Simulation summary

When Ga4C2SSe (I-4) is calculated with HSE06, the electron band mass is 0.31 m₀.